Calculated properties

Task: estimate the spin-polarised G₀W₀@HSE06 (with PBEsol+U's spin-orbit coupling added) result for Co1 O2 (#12).
Answer: splitting of the conduction edge between the spins by G0W0 from HSE06 with spin-orbit coupling 0.00 eV, band gap by G0W0 from HSE06 with spin-orbit coupling 1.99 eV and margin from the conduction edge up to the lowest empty d level by G0W0 from HSE06 with spin-orbit coupling 0.00 eV

Task: estimate the r2SCAN result for H10 Mg3 Sr2 (#12).
Answer: volume 11.5 Å³/atom

Q: What does r²SCAN+U give for Na8 O14 Ti5 (#2)?
A: The energy of formation is -2.75 eV/atom.
Measurements on Na8 O14 Ti5 (phase not stated) find a formation enthalpy of -1750 kcal/mol (298 K).

Task: estimate the r2SCAN result for Fe3 Pb1 Si2 (#191).
Answer: density 7.91 g/cm³, energy above competing phases 275 meV/atom, cohesive energy 4.29 eV/atom and states at Fermi level 0.47 per eV per atom

Task: estimate the HSE06 result for YAlO3 (Pnma).
Answer: calculated least direct gap 7.46 eV, calculated band gap with spin-orbit coupling 7.42 eV, density 5.37 g/cm³ and energy above competing phases 7 meV/atom
When it is measured, the density is 5.35 g/cm³ (orthorhombic, single crystal, undoped).

Q: What does r2SCAN give for the α-Ta2C (01-11) surface (#164)?
A: The surface energy is 2.68 J/m2.

Task: estimate the diffusion Monte Carlo on cohesion (with LDA's fixed nodes) result for As1 Sb1 Se3 (#62).
Answer: cohesive energy by diffusion Monte Carlo 2.76 eV per atom

Q: What does an optimally tuned hybrid (PBE-based, with a spin-orbit correction) give for Mg3 N4 W1 (#31)?
A: The calculated excess of the least direct gap over the band gap, by the optimally tuned hybrid is 0.07 eV.